Relaxed structures from a DFT study of BCl3 adsorbed on bare tetragonal SrTiO3(001), TiO2-ended

They can include metastable forms and reference structures, such as a clean host or a free molecule. Learned potentials proposed many of the starting structures, and made any amorphous part.

A slab (BCl3O64Sr16Ti24), relaxed in r2SCAN+rVV10 with the first 40 atoms held:
108
Lattice="11.0046 0 0 0 11.0046 0 0 0 29" pbc="T T F"
O 1.368 1.44 5.019
O 4.113 1.425 5.011
O 6.871 1.44 5.019
O 9.615 1.425 5.011
O 1.376 4.192 5.007
O 4.133 4.176 5
O 6.878 4.192 5.007
O 9.636 4.176 5
O 1.368 6.943 5.019
O 4.113 6.928 5.011
O 6.871 6.943 5.019
O 9.615 6.928 5.011
O 1.376 9.694 5.007
O 4.133 9.679 5
O 6.878 9.694 5.007
O 9.636 9.679 5
Ti 2.747 2.672 5.094
Ti 8.249 2.672 5.094
Ti 5.495 5.42 5.092
Ti 10.997 5.42 5.092
Ti 2.747 8.175 5.094
Ti 8.249 8.175 5.094
Ti 5.495 10.922 5.092
Ti 10.997 10.922 5.092
Sr -0.001 2.709 6.84
Sr 5.502 2.709 6.84
Sr 2.739 5.46 6.839
Sr 8.241 5.46 6.839
Sr -0.001 8.211 6.84
Sr 5.502 8.211 6.84
Sr 2.739 10.963 6.839
Sr 8.241 10.963 6.839
O 5.492 0.015 6.94
O 10.994 0.015 6.94
O 2.755 2.787 6.94
O 8.258 2.787 6.94
O 5.492 5.518 6.94
O 10.994 5.518 6.94
O 2.755 8.29 6.94
O 8.258 8.29 6.94
O 4.234 1.508 8.843
O 1.473 1.307 8.9
O 6.983 1.309 8.891
O 9.739 1.499 8.852
Ti 2.759 2.665 8.938
Ti 8.247 2.669 8.896
O 6.784 4.065 8.943
O 4.026 4.261 8.914
O 9.534 4.26 8.878
Ti 5.47 5.433 8.897
Ti 10.981 5.428 8.883
O 1.464 6.809 8.868
O 6.975 6.82 8.856
O 4.219 7.012 8.856
O 9.727 7.009 8.874
Ti 2.741 8.178 8.883
Ti 8.248 8.178 8.881
O 1.279 9.564 8.905
O 4.025 9.754 8.924
O 9.525 9.752 8.896
Ti 5.467 10.947 8.941
Ti 10.976 10.938 8.886
O 1.283 4.062 8.96
O 6.779 9.575 8.966
O 10.975 0.009 10.839
O 8.364 2.73 10.826
O 5.488 5.624 10.828
O 2.742 8.212 10.841
O 5.426 0.122 10.884
O 2.857 2.672 10.883
Sr 10.973 2.707 10.915
Sr 2.714 5.476 10.908
Sr 8.203 5.454 10.872
O 10.966 5.556 10.851
Sr 5.466 8.219 10.907
O 8.284 8.209 10.853
Sr 10.989 8.243 10.908
Sr 2.708 10.957 10.916
Sr 8.227 10.976 10.913
Sr 5.465 2.719 10.962
O 6.918 4.133 12.574
O 1.467 1.36 12.69
O 6.99 1.362 12.681
Ti 8.162 2.737 12.681
O 1.369 4.121 12.718
O 4.124 4.218 12.671
Ti 5.398 5.5 12.685
Ti 10.902 5.491 12.683
Ti 8.243 8.148 12.685
Ti 2.655 8.215 12.69
O 6.887 9.619 12.721
O 4.139 9.695 12.677
Ti 10.903 10.984 12.693
O 9.724 1.396 12.806
Ti 2.579 2.786 12.795
O 9.663 4.17 12.791
O 1.423 6.861 12.781
O 4.191 6.936 12.805
O 6.946 6.89 12.807
O 9.68 6.917 12.823
O 1.406 9.611 12.756
O 9.642 9.651 12.764
Ti 5.544 10.828 12.794
O 4.376 1.61 13.176
B 4.6 1.838 14.526
Cl 5.834 3.072 15.165
Cl 5.169 0.134 15.29
Cl 2.899 2.412 15.29

A slab (BCl3O64Sr16Ti24), relaxed in r2SCAN+rVV10 with the first 40 atoms held:
108
Lattice="11.0046 0 0 0 11.0046 0 0 0 29" pbc="T T F"
O 1.368 1.44 5.019
O 4.113 1.425 5.011
O 6.871 1.44 5.019
O 9.615 1.425 5.011
O 1.376 4.192 5.007
O 4.133 4.176 5
O 6.878 4.192 5.007
O 9.636 4.176 5
O 1.368 6.943 5.019
O 4.113 6.928 5.011
O 6.871 6.943 5.019
O 9.615 6.928 5.011
O 1.376 9.694 5.007
O 4.133 9.679 5
O 6.878 9.694 5.007
O 9.636 9.679 5
Ti 2.747 2.672 5.094
Ti 8.249 2.672 5.094
Ti 5.495 5.42 5.092
Ti 10.997 5.42 5.092
Ti 2.747 8.175 5.094
Ti 8.249 8.175 5.094
Ti 5.495 10.922 5.092
Ti 10.997 10.922 5.092
Sr -0.001 2.709 6.84
Sr 5.502 2.709 6.84
Sr 2.739 5.46 6.839
Sr 8.241 5.46 6.839
Sr -0.001 8.211 6.84
Sr 5.502 8.211 6.84
Sr 2.739 10.963 6.839
Sr 8.241 10.963 6.839
O 5.492 0.015 6.94
O 10.994 0.015 6.94
O 2.755 2.787 6.94
O 8.258 2.787 6.94
O 5.492 5.518 6.94
O 10.994 5.518 6.94
O 2.755 8.29 6.94
O 8.258 8.29 6.94
O 1.48 1.294 8.892
O 6.989 1.298 8.899
O 4.241 1.52 8.857
O 9.737 1.522 8.866
Ti 2.751 2.664 8.934
Ti 8.244 2.673 8.884
O 6.768 4.048 8.894
O 4.015 4.269 8.918
O 9.522 4.277 8.894
Ti 5.474 5.428 8.887
Ti 10.984 5.433 8.885
O 1.484 6.796 8.862
O 6.994 6.805 8.871
O 4.243 7.015 8.864
O 9.743 7.024 8.87
Ti 2.749 8.177 8.894
Ti 8.257 8.175 8.883
O 1.261 9.55 8.928
O 4.006 9.767 8.912
O 9.51 9.771 8.888
Ti 5.464 10.933 8.936
Ti 10.982 10.936 8.894
O 1.269 4.05 8.952
O 6.762 9.559 8.96
O 10.936 0.046 10.836
O 8.291 2.783 10.832
O 5.539 5.549 10.831
O 2.783 8.18 10.835
O 5.421 0.092 10.885
O 2.829 2.674 10.881
Sr 5.476 2.719 10.905
Sr 10.952 2.726 10.913
Sr 8.206 5.45 10.904
Sr 2.725 5.486 10.916
O 10.985 5.573 10.85
Sr 5.48 8.185 10.915
O 8.302 8.228 10.853
Sr 10.997 8.251 10.916
Sr 8.227 10.977 10.903
Sr 2.74 10.996 10.969
O 1.419 9.631 12.613
Ti 10.898 0.004 12.69
O 6.858 1.422 12.658
O 1.329 1.456 12.703
Ti 8.146 2.721 12.68
O 4.198 4.076 12.653
O 1.412 4.186 12.734
Ti 5.404 5.463 12.683
Ti 10.912 5.499 12.684
Ti 2.66 8.244 12.689
Ti 8.25 8.152 12.685
O 4.227 9.554 12.698
O 6.948 9.652 12.734
O 9.613 1.369 12.791
Ti 2.574 2.812 12.787
O 6.941 4.146 12.768
O 9.695 4.151 12.759
O 4.159 6.816 12.786
O 1.406 6.904 12.795
O 6.924 6.914 12.773
O 9.66 6.899 12.827
O 9.679 9.637 12.782
Ti 5.565 10.813 12.784
O 3.946 1.174 13.17
B 3.749 0.981 14.53
Cl 2.525 10.763 15.199
Cl 5.467 0.413 15.26
Cl 3.187 2.699 15.26
